First-principles data

Calculations on Co3Cu3Sn2 (No. 25) (under uniaxial strain of -2.25% in the [010] direction) with DFT-PBEsol yield an a of 4.269 Å, a unit-cell parameter b of 5.215 Å, a lattice parameter c of 4.610 Å, a mass per unit volume of 9.786 g cm⁻³, a mean nearest-neighbour (NN) spacing of 2.551 Å and a minimum first-shell coordination distance d_min of Co of 2.522 Å. Calculations on Li2MnV3O8 (No. 160) (under uniaxial strain of -1% in the [0001] direction) with DFT-PBE yield an a of 5.808 Å, a lattice parameter c of 14.66 Å, a mass per unit volume of 4.066 g cm⁻³, a mean nearest-neighbour (NN) spacing of 1.944 Å, a minimum first-shell coordination distance d_min of V of 1.895 Å and a longest V–neighbour distance in the first coordination sphere of 2.066 Å. Calculations on TiWO5 (I4mm) (at 3 GPa) with DFT-PBE yield an a of 5.152 Å, a mass per unit volume of 4.275 g cm⁻³, a mean nearest-neighbour (NN) spacing of 1.844 Å and an average Ti-site bond length (5 nearest neighbors) of 1.885 Å. With PBE+U, we obtain for CdNi2F8 (No. 97) an a of 5.266 Å and a lattice parameter c of 10.43 Å. Calculations on TiSn2S3Se3 (No. 156) (biaxial ε∥ = -0.75%, (0001) plane) with PBE+D3(BJ) yield an a of 3.632 Å, a lattice parameter c of 17.67 Å, a mass per unit volume of 5.085 g cm⁻³, a mean nearest-neighbour (NN) spacing of 2.571 Å, a minimum first-shell coordination distance d_min of Sn of 2.577 Å and a longest Sn–neighbour distance in the first coordination sphere of 2.672 Å. With DFT (r2SCAN), we obtain for TiVGe2Si2 (F222) an a of 4.785 Å, a unit-cell parameter b of 8.294 Å, a lattice parameter c of 8.548 Å, a mass per unit volume of 5.878 g cm⁻³ and a mean nearest-neighbour (NN) spacing of 2.536 Å. Calculations on LiMo3S6 (No. 164) (at p = 4.5 GPa) with PBE+D3(BJ) yield an a of 3.167 Å, a lattice parameter c of 17.22 Å, a mass per unit volume of 5.411 g cm⁻³, a mean nearest-neighbour (NN) spacing of 2.399 Å, a minimum first-shell coordination distance d_min of Mo of 2.394 Å and a longest Mo–neighbour distance in the first coordination sphere of 2.437 Å. Measurements on unstrained TaSe2 (1T, P-3m1) find a = 3.477, c = 6.263 Å and a density of 8.569 g/cm³. Calculations on 1T-tantalum diselenide (biaxial ε∥ = -1%, (0001) plane) with PBE+D3(BJ) yield an a of 3.406 Å, a lattice parameter c of 6.182 Å, a mass per unit volume of 9.062 g cm⁻³, a mean nearest-neighbour (NN) spacing of 2.590 Å, a minimum first-shell coordination distance d_min of Ta of 2.590 Å and a longest Ta–neighbour distance in the first coordination sphere of 2.590 Å. With DFT (r2SCAN), we obtain for Si2GeSn (No. 115) an a of 4.081 Å, a lattice parameter c of 5.800 Å, a mass per unit volume of 4.254 g cm⁻³, a mean nearest-neighbour (NN) spacing of 2.474 Å, a minimum first-shell coordination distance d_min of Sn of 2.567 Å and a longest Sn–neighbour distance in the first coordination sphere of 2.567 Å. With DFT-PBE, we obtain for Sn2GeSi (P3m1) (at 3 GPa) an a of 4.248 Å, a lattice parameter c of 6.995 Å, a mass per unit volume of 5.136 g cm⁻³, a mean nearest-neighbour (NN) spacing of 2.600 Å, a minimum first-shell coordination distance d_min of Ge of 2.617 Å and a longest Ge–neighbour distance in the first coordination sphere of 2.640 Å. Calculations on Nd3NiAu5 (No. 148) with DFT-PBE yield an a of 8.669 Å and a lattice parameter c of 18.58 Å. With DFT-PBEsol, we obtain for GeSi2N4 (P21/m) (at 5 GPa) an a of 7.678 Å, a unit-cell parameter b of 2.946 Å, a lattice parameter c of 7.717 Å, a mass per unit volume of 4.045 g cm⁻³ and a mean nearest-neighbour (NN) spacing of 1.737 Å.